crystal	space group	case	method	remark	result
KCaF3	Pnma	electrons	r2SCAN with spin–orbit coupling	-	thermoelectric power at 600 K and a carrier density of 1e+18 cm⁻³ -510 μV K⁻¹; thermoelectric power at 600 K and a carrier density of 1e+19 cm⁻³ -314 μV K⁻¹; thermoelectric power at 600 K and a carrier density of 1e+20 cm⁻³ -136 μV K⁻¹
rhombohedral In2SeS	R3m	-	r2SCAN with spin–orbit coupling	The undoped crystal's own electrons and holes change the coefficient by 10 μV/K or more up to 10¹⁸ per cm³ at 300 K, up to 10¹⁹ at 600 K and up to 10²⁰ at 900 K, and the second set's often at heavier doping and lower temperature too. Those values, of which some even have their sign reversed, hang on the gap, and on giving electrons and holes the same relaxation time. r2SCAN usually makes a gap too narrow. HSE06 gives these bands a gap of 0.49 eV	undoped thermopower S at 300 K with relaxation time inversely proportional to the DOS -196 μV K⁻¹; undoped thermopower S at 600 K with relaxation time inversely proportional to the DOS -72 μV K⁻¹; undoped thermopower S at 900 K with relaxation time inversely proportional to the DOS -26 μV K⁻¹
monoclinic NiCrO4·H2O	C2/c	T = 300 K	r2SCAN+U	-	third- to second-order force ratio F3/F2 in percent at classical thermal displacements 16; four-phonon percentage of the total scattering rate of heat-carrying phonons 32; percentage contribution of tunneling to thermal conductivity 12
gadolinium aluminate perovskite	Pnma	-	GGA-PBEsol	-	position of the strongest infrared absorption band 425 cm-1; infrared intensity IIR of the strongest IR-active phonon 780 km/mol; sum of IR intensities 4358 km/mol; maximum polar-mode LO frequency ωLO 725 cm-1
trigonal YH2Br	P-3m1	T = 300 K	r2SCAN+rVV10	-	frequency at 50% cumulative lattice thermal conductivity 76 cm-1; frequency at 90% cumulative lattice thermal conductivity 167 cm-1
SrIrP	P213	electrons	r2SCAN with spin–orbit coupling	The undoped crystal's own electrons and holes change the coefficient by 10 μV/K or more up to 10²¹ per cm³ at 300 K, up to 10²¹ at 600 K and up to 10²¹ at 900 K, and the second set's often at heavier doping and lower temperature too. Those values, of which some even have their sign reversed, hang on the overlap, and on giving electrons and holes the same relaxation time. r2SCAN can close a real gap. HSE06 gives these bands no gap	thermoelectric power at 900 K and a carrier density of 1e+18 cm⁻³ 9 μV K⁻¹; thermoelectric power at 900 K and a carrier density of 1e+19 cm⁻³ 9 μV K⁻¹; thermoelectric power at 900 K and a carrier density of 1e+20 cm⁻³ 9 μV K⁻¹; thermoelectric power at 900 K and a carrier density of 1e+21 cm⁻³ 7 μV K⁻¹
orthorhombic BaRhIn2	Cmcm	-	r2SCAN meta-GGA	-	(1/ρ)(dρ/dT) at 300 K 0.34 % per K; electrical resistivity at 77 K 6.3 μΩ-cm; 8 nm wire resistivity at 300 K along the best of three axes 37 μΩ-cm; 300 K current-weighted mean free path of conduction electrons 7.3 nm; τ_Drude (300 K) 11 fs; Wiedemann–Franz electronic thermal conductivity at 300 K 24 W/m·K
orthorhombic CuGaTeSe	I212121	-	r2SCAN+rVV10	-	Cu-projected mean phonon frequency 125 cm-1; Ga-projected mean phonon frequency 168 cm-1; Te-projected mean phonon frequency 125 cm-1; Se-projected mean phonon frequency 157 cm-1